First-principles data

compound  space group  system  theory  remark  eigenvalue of A(²⁹Si) closest to zero [MHz]  ²⁹Si principal hyperfine coupling constant (intermediate in magnitude) [MHz]  ²⁹Si principal hyperfine coupling constant of largest magnitude [MHz]
4H-SiC  P63mc  Cd on Si's site, 4H polytype, charge +1, spin 3/2, on the hexagonal site of Si, about C3v symmetry, nucleus: Si with 4 C at 1.86 to 1.88 Å, 1.86 Å from the atom with the most spin, mean of 3 alike, the lower in isotropic coupling's size of 2 such  HSE  the isotropic part lacks core polarization  6.60  7.22  7.44
diamond cubic elemental silicon  -  pair made of a substitutional Ga dopant and a Mn interstitial defect (Ga(Si)–Mn(i)), charge 0, spin 2, about Cs symmetry, nucleus: Si with 4 Si at 2.34 to 2.43 Å and 1 Mn at 2.45 Å, 2.45 Å from the atom with the most spin  HSE  the isotropic part lacks core polarization  15.3  15.9  19.7